crystal, symmetry, case, method, remark, result, lab value
Be2Li4GeSi, P-6m2, -, PBEsol with the coupling to phonons, -, Sommerfeld coefficient γ 2.25 mJ/(mol K²), -
copper antimony disulfide (CuSbS2), Cmc21, -, r2SCAN meta-GGA, -, net magnetic moment 0.00 μB per atom, -
ZrY4Ge3, P-31m, -, DFT (PBE), -, "spin polarisation of the current, negative for the minority spin 0.0 %", -
PbBrCl3, P-1, -, r2SCAN meta-GGA, -, electronic permittivity 4.59, -
Zn2SiO4, I-42d, "gap: HSE06, wavelength: 589, thickness: 500", "an independent-particle absorption spectrum (r²SCAN, shifted to HSE06's gap)", -, calculated height of the onset of absorption above the band gap 0.25 eV; refractive index at 589 nm 1.75; birefringence at 589 nm 0.015, "Zn2SiO4 (willemite, R-3): refractive index = 1.69 (at 589 nm), size of the birefringence = 0.03 (at 589 nm)"
RaHBr, Pnma, -, r2SCAN meta-GGA, -, formation energy -1.57 eV per atom, -
Au3Y, Pmmn, -, r2SCAN meta-GGA, -, share of sunlight that a flat surface absorbs 36 %; plasmonic quality −ε1/ε2 at 633 nm 0.58; reflectance at 633 nm 65 %; transmittance of daylight through a film 10 nm thick 34 %, -
Tl2PoBr6, Fm-3m, -, the Bethe-Salpeter equation (on r²SCAN's bands), -, binding energy of the lowest singlet exciton by the Bethe-Salpeter equation 0.303 eV; height of the first bright exciton above the lowest singlet 0.000 meV; total oscillator strength of the first bright exciton 0.93 per nm³; height of the lowest singlet exciton above the lowest triplet 523.6 meV, -
alpha-magnesium hydride, -, temperature: 300, DFT (PBEsol), -, lattice thermal conductivity in its best direction at 300 K by the Boltzmann equation in PBEsol 35.56 W/(m K); mean lattice thermal conductivity with one isotope of each element at 300 K by the Boltzmann equation in PBEsol 31.57 W/(m K); share of the heat-carrying phonons' scattering that is by four-phonon collisions at 300 K by the Boltzmann equation in PBEsol 6 %; free path beyond which half of the heat is carried at 300 K by the Boltzmann equation in PBEsol 33.2 nm; lattice thermal conductivity along a at 300 K by the Boltzmann equation in PBEsol 24.74 W/(m K); lattice thermal conductivity along b at 300 K by the Boltzmann equation in PBEsol 24.74 W/(m K), -
Lu2RuZn, P4/mmm, -, DFT (PBEsol), -, logarithmic mean energy of the phonons that couple 11.4 meV; London penetration depth without defects 42 nm; coherence length without defects 4884 nm; product of λ and the phonons' mean square energy 66 meV², -
La2CF, P-3m1, -, r2SCAN meta-GGA, -, formation energy -1.65 eV per atom, -
CdMg, Pmma, -, "phonons alone in r²SCAN, at 300 K", -, mean free path of electrons at 300 K in r2SCAN 21.7 nm, -
RbPdH3, I4/mcm, -, r2SCAN meta-GGA, -, net magnetic moment 0.00 μB per atom, -
barium yttrium tantalate (Ba2YTaO6), I4/m, temperature: 300, Boltzmann equation in r²SCAN, -, "mean lattice thermal conductivity in r2SCAN at 300 K 1.73 W/(m K); lattice thermal conductivity in its worst direction at 300 K by the Boltzmann equation in r2SCAN 1.66 W/(m K); ratio of the best direction's lattice thermal conductivity to the worst's at 300 K by the Boltzmann equation in r2SCAN 1.12; mean width of the phonons, as a share of their frequency, at 300 K by the Boltzmann equation in r2SCAN 7.0 %; share of the lattice thermal conductivity that is tunnelling between modes at 300 K by the Boltzmann equation in r2SCAN 27 %", -
ThZnP2, P3m1, -, HSE06 hybrid DFT, -, calculated band gap 1.58 eV, -
Rh7Ti, Fm-3m, -, r2SCAN meta-GGA, -, share of sunlight that a flat surface absorbs 22 %; plasmonic quality −ε1/ε2 at 800 nm 0.70; reflectance at 800 nm 79 %; transmittance of daylight through a film 10 nm thick 11 %, -
HgCuSCl, Pmc21, -, HSE06 hybrid DFT, -, calculated least direct gap 2.01 eV, -
NiLi2O3, C2/m, -, r²SCAN+U, -, harmonic heat capacity per volume at 298 K by r2SCAN+U 3.68 MJ/(m³·K), -
sodium peroxide (Na2O2), P-62m, -, G0W0 from r²SCAN, -, least direct gap by G0W0 from r2SCAN 6.36 eV; excess of the least direct gap over the band gap by G0W0 from r2SCAN 0.46 eV, -
BaBr3, P-1, -, r²SCAN+rVV10, -, density 4.47 g/cm³; cohesive energy 3.51 eV/atom, -
CrHo2O6, C2/c, -, HSE06 hybrid DFT, 4f levels left out, calculated band gap 2.12 eV, -
stannous fluoride (SnF2), P4/nmm, -, "an independent-particle absorption spectrum (r²SCAN, shifted to HSE06's gap)", -, birefringence at 589 nm 0.099; refractive index at 589 nm 1.81; calculated height of the onset of absorption above the band gap 0.85 eV, -
matlockite-type lead fluorobromide, -, -, r²SCAN+rVV10, -, "highest vibration at Γ, without the longitudinal shift 275 cm⁻¹; strongest Raman line between 120 and 400 cm⁻¹ 121 cm⁻¹; scattering efficiency of the strongest Raman line between 120 and 400 cm⁻¹ 136.4 10⁻⁹ per cm and steradian; scattering efficiency of all the Raman lines between 120 and 400 cm⁻¹, longitudinal ones aside 232.5 10⁻⁹ per cm and steradian; share of the strongest Raman line between 120 and 400 cm⁻¹ in the spectrum's area 27 %", -
CrKSbO6, P2/c, -, r2SCAN meta-GGA, -, formation energy -1.77 eV per atom, -